r²SCAN gives Nb1 Ta2 W2 in C2/m, no. 12 a formation energy from the elements of -0.04 eV/atom.